First-principles data

We ran DFT (PBEsol) on cubic SnCr3 (Pm-3n, No. 223) and found that its average volume per atom is 13.3 Å³ per atom.

When Mg4Ga2BiSbN8 (Pm) is calculated with DFT (r2SCAN), the average volume per atom is 13.2 Å³ per atom.